* rhombohedral Y2Ru3Al (R-3m, No. 166): r²SCAN Y 4d PDOS per atom integrated over occupied states 2.1, occupied Y 4d band center relative to the Fermi level -2.24 eV, Ru 4d PDOS per atom integrated over occupied states 7.3, occupied Ru 4d band center relative to the Fermi level -2.35 eV, Al 3p PDOS per atom integrated over occupied states 2.2, occupied Al 3p band center relative to the Fermi level -2.94 eV
* monoclinic CaFe3Si4O12 (C2, No. 5): r²SCAN+U Fe 3d PDOS per atom integrated over occupied states 6.2, centroid of the occupied Fe 3d PDOS (E_VBM = 0) -3.72 eV, Si 3p PDOS per atom integrated over occupied states 0.9, centroid of the occupied Si 3p PDOS (E_VBM = 0) -6.82 eV, O 2p PDOS per atom integrated over occupied states 5.2, centroid of the occupied O 2p PDOS (E_VBM = 0) -5.07 eV
* trigonal La3Rh9B2As (P-3m1, No. 164): r²SCAN La 5d PDOS per atom integrated over occupied states 2.0, occupied La 5d band center relative to the Fermi level -2.61 eV, La 4f PDOS per atom integrated over occupied states 0.2, occupied La 4f band center relative to the Fermi level -1.91 eV, Rh 4d PDOS per atom integrated over occupied states 8.3, occupied Rh 4d band center relative to the Fermi level -2.28 eV
* orthorhombic Rb2Ni3Te4 (Fmmm, No. 69): r²SCAN+rVV10 Te 5p PDOS per atom integrated over occupied states 4.6, centroid of the occupied Te 5p PDOS (E_VBM = 0) -3.37 eV